Simulation summary

* tetragonal MnFeSn4 (No. 97), Re dopant on a Mn site (ReMn), 1 out of 4: PET-OMat-S (machine-learned potential) substitution energy 0.71 eV